RhMg₂Ca₃ (No. 15) | r2SCAN meta-GGA | Re ε_r at 633 nm wavelength: -6.6 | imaginary relative permittivity (2nk) at 633 nm: 11
TaPdTe2 (P21/c) | r²SCAN+rVV10 | Ta quadrupolar coupling magnitude: 971 MHz | Ta NQR frequency ν_NQR (highest line): 201 MHz